Simulation summary

H_i in a-Ga-Zn-O (Ga:Zn = 1:2), E_F − E_CBM = 0, Δμ = 0 with respect to ½H2 by HSE06 (relaxed in HSE06) (remark: a learned potential made the glass; not checked against measurements) -> standard deviation of the formation energy over sites, charge state +1 0.24 eV, σ(E_form) over sites (q = -1, hydride only at q = -1) 0.27 eV
oxygen interstitial (O_i) in a-In-Ga-Zn-O with In:Ga:Zn = 3:1:2, E_F − E_CBM = 0, Δμ = 0 with respect to ½O2 by HSE06 (relaxed in HSE06) (remark: a learned potential made the glass; not checked against measurements, and a related check on crystals missed) -> standard deviation of the formation energy over sites, charge state 0 0.25 eV, standard deviation of the formation energy over sites, charge state -1 0.24 eV, standard deviation of the formation energy over sites, charge state -2 0.26 eV
O_i in low-density a-InGaZnO4 (ρ = 5.24 g/cm³), E_F − E_CBM = 0, Δμ = 0 with respect to ½O2 by HSE06 (relaxed in HSE06) (remark: a learned potential made the glass; not checked against measurements, and a related check on crystals missed) -> standard deviation of the formation energy over sites, charge state 0 0.19 eV, standard deviation of the formation energy over sites, charge state -1 0.32 eV, standard deviation of the formation energy over sites, charge state -2 0.44 eV
fluorine interstitial (F_i) in a-In-Ga-Zn-O with In:Ga:Zn = 4:1:1, E_F − E_CBM = 0, Δμ = 0 with respect to ½F2 by DFT-HSE06 (remark: a learned potential made the glass; not checked against measurements) -> standard deviation of the formation energy over sites, charge state -1 0.24 eV
substitutional F on the O site in amorphous In-Ga-O (In:Ga = 2:1), E_F = E_CBM, μ referenced to ½F2 and ½O2 by HISS (remark: a learned potential made the glass; not checked against measurements) -> standard deviation of the formation energy over sites, charge state +1 0.39 eV
an O vacancy holding two H in amorphous In-Ga-Zn oxide (In:Ga:Zn = 4:2:3), Fermi level at the conduction band minimum, against ½O2 and ½H2 by HISS (remark: a learned potential made the glass; not checked against measurements) -> standard deviation of the formation energy over sites, charge state +2 0.43 eV, standard deviation of the formation energy over sites, charge state 0 0.55 eV
chlorine interstitial (Cl_i) in a-In-Ga-Zn-O with In:Ga:Zn = 1:1:2, E_F − E_CBM = 0, Δμ = 0 with respect to ½Cl2 by DFT-HSE06 (remark: a learned potential made the glass; not checked against measurements) -> standard deviation of the formation energy over sites, charge state -1 0.30 eV
substitutional N on the O site in amorphous In-Zn-O (In:Zn = 2:1), E_F = E_CBM, μ referenced to ½N2 and ½O2 by DFT-HSE06 (remark: a learned potential made the glass; not checked against measurements, and a related check on crystals missed; a single hole may be bound too weakly) -> standard deviation of the formation energy over sites, charge state 0 0.21 eV
substitutional Cl on the O site in amorphous In-Zn-O (In:Zn = 1:2), E_F = E_CBM, μ referenced to ½Cl2 and ½O2 by DFT-HSE06 (remark: a learned potential made the glass; not checked against measurements; some of its traps are shallow in r2SCAN, and may ionise in a larger cell) -> standard deviation of the formation energy over sites, charge state -1 0.93 eV
F_i in a-In-Zn-O (In:Zn = 1:3), E_F − E_CBM = 0, Δμ = 0 with respect to ½F2 by DD-PBE0 (remark: a learned potential made the glass; not checked against measurements) -> standard deviation of the formation energy over sites, charge state -1 0.20 eV
hydrogen interstitial (H_i) in a-In-Ga-Zn-O with In:Ga:Zn = 1:2:1, E_F − E_CBM = 0, Δμ = 0 with respect to ½H2 by DFT-r2SCAN (remark: a learned potential made the glass; not checked against measurements; some of its traps are shallow in r2SCAN, and may ionise in a larger cell) -> standard deviation of the formation energy over sites, charge state -1 0.38 eV
interstitial F in amorphous In-Zn oxide (In:Zn = 5:1), Fermi level at the conduction band minimum, against ½F2 by DD-PBE0 (remark: a learned potential made the glass; not checked against measurements) -> standard deviation of the formation energy over sites, charge state -1 0.28 eV
F_i in a-In-Ga-O (In:Ga = 1:2), E_F − E_CBM = 0, Δμ = 0 with respect to ½F2 by DFT-HSE06 (remark: a learned potential made the glass; not checked against measurements) -> standard deviation of the formation energy over sites, charge state -1 0.29 eV
oxygen interstitial (O_i) in a-In-Ga-Zn-O with In:Ga:Zn = 2:1:3, E_F − E_CBM = 0, Δμ = 0 with respect to ½O2 by DD-PBE0 (remark: a learned potential made the glass; not checked against measurements, and a related check on crystals missed) -> standard deviation of the formation energy over sites, charge state 0 0.25 eV, standard deviation of the formation energy over sites, charge state -2 0.44 eV
O vacancy in amorphous In–Ga–Zn–O with a cation ratio In:Ga:Zn of 3:1:1, E_F − E_CBM = 0, Δμ = 0 with respect to ½O2 by DFT-HSE06 (remark: a learned potential made the glass; not checked against measurements) -> standard deviation of the formation energy over sites, charge state +2 0.68 eV
O vacancy in amorphous In–Ga–Zn–O with a cation ratio In:Ga:Zn of 5:1:6, E_F − E_CBM = 0, Δμ = 0 with respect to ½O2 by DFT-HSE06 (remark: a learned potential made the glass; not checked against measurements) -> standard deviation of the formation energy over sites, charge state +2 0.61 eV
hydrogen interstitial (H_i) in a-In-Ga-Zn-O with In:Ga:Zn = 1:1:4, E_F − E_CBM = 0, Δμ = 0 with respect to ½H2 by DD-PBE0 (remark: a learned potential made the glass; not checked against measurements; some of its traps are shallow in r2SCAN, and may ionise in a larger cell) -> standard deviation of the formation energy over sites, charge state -1 0.44 eV
one H atom captured in an O vacancy in a-InGaZnO_x (In:Ga:Zn = 1:3:2), E_F = E_CBM, μ referenced to ½O2 and ½H2 by HSE06 (relaxed in HSE06) (remark: a learned potential made the glass; not checked against measurements; some of its traps are shallow in r2SCAN, and may ionise in a larger cell) -> standard deviation of the formation energy over sites, charge state -1 0.49 eV
substitutional F at the O site in a-InGaZnO with In:Ga:Zn = 2:3:1, E_F = E_CBM, μ referenced to ½F2 and ½O2 by HISS (remark: a learned potential made the glass; not checked against measurements) -> standard deviation of the formation energy over sites, charge state +1 0.51 eV
O-vacancy defect in an a-Ga-Zn-O film composition of Ga:Zn = 1:1 (atomic), E_F − E_CBM = 0, Δμ = 0 with respect to ½O2 by DD-PBE0 (remark: a learned potential made the glass; not checked against measurements) -> standard deviation of the formation energy over sites, charge state +2 0.91 eV, standard deviation of the formation energy over sites, charge state 0 0.36 eV
O vacancy holding two H in amorphous In-Ga oxide (In:Ga = 1:5), E_F = E_CBM, μ referenced to ½O2 and ½H2 by DFT-r2SCAN (remark: a learned potential made the glass; not checked against measurements) -> standard deviation of the formation energy over sites, charge state +2 0.54 eV, standard deviation of the formation energy over sites, charge state 0 0.21 eV
N on O's site in amorphous In-Ga-Zn oxide (In:Ga:Zn = 3:2:1), Fermi level at the conduction band minimum, against ½N2 and ½O2 by DFT-HSE06 (remark: a learned potential made the glass; not checked against measurements, and a related check on crystals missed; a single hole may be bound too weakly) -> standard deviation of the formation energy over sites, charge state 0 0.22 eV
V_O filled by one H in amorphous In-Ga-O, In:Ga = 3:1, E_F = E_CBM, μ referenced to ½O2 and ½H2 by DFT-HSE06 (remark: a learned potential made the glass; not checked against measurements) -> standard deviation of the formation energy over sites, charge state +1 0.38 eV
O_i in a-In-Zn-O (In:Zn = 1:5), E_F − E_CBM = 0, Δμ = 0 with respect to ½O2 by DFT-HSE06 (remark: a learned potential made the glass; not checked against measurements, and a related check on crystals missed) -> standard deviation of the formation energy over sites, charge state 0 0.21 eV, standard deviation of the formation energy over sites, charge state -2 0.47 eV
amorphous Ga2O3 with one O atom replaced by F, E_F = E_CBM, μ referenced to ½F2 and ½O2 by HSE06 (relaxed in HSE06) (remark: a learned potential made the glass; not checked against measurements) -> standard deviation of the formation energy over sites, charge state +1 0.39 eV, standard deviation of the formation energy over sites, charge state -1 0.35 eV
substitutional hydrogen on an oxygen site (H_O) in amorphous In2O3, E_F = E_CBM, μ referenced to ½O2 and ½H2 by DFT-HSE06 (remark: a learned potential made the glass; not checked against measurements; only 7 of 21 sites gave a value; some of its traps are shallow in r2SCAN, and may ionise in a larger cell) -> standard deviation of the formation energy over sites, charge state -1 0.48 eV
substitutional N at the O site in a-InGaZnO with In:Ga:Zn = 2:2:1, E_F = E_CBM, μ referenced to ½N2 and ½O2 by DD-PBE0 (remark: a learned potential made the glass; not checked against measurements, and a related check on crystals missed; a single hole may be bound too weakly) -> standard deviation of the formation energy over sites, charge state 0 0.19 eV
Cl_i in a-Ga-Zn-O (Ga:Zn = 1:5), E_F − E_CBM = 0, Δμ = 0 with respect to ½Cl2 by HSE06 (relaxed in HSE06) (remark: a learned potential made the glass; not checked against measurements) -> standard deviation of the formation energy over sites, charge state -1 0.33 eV
an O vacancy in amorphous In-Zn oxide (In:Zn = 1:1), Fermi level at the conduction band minimum, against ½O2 by DFT-r2SCAN (remark: a learned potential made the glass; not checked against measurements; some of its traps are shallow in r2SCAN, and may ionise in a larger cell) -> standard deviation of the formation energy over sites, charge state 0 0.34 eV
substitutional F at the O site in a-InGaZnO with In:Ga:Zn = 10:1:1, E_F = E_CBM, μ referenced to ½F2 and ½O2 by DD-PBE0 (remark: a learned potential made the glass; not checked against measurements; the sites that gave a value needn't be typical; some sites trap no further electrons; some of its traps are shallow in r2SCAN, and may ionise in a larger cell) -> standard deviation of the formation energy over sites, charge state -1 0.96 eV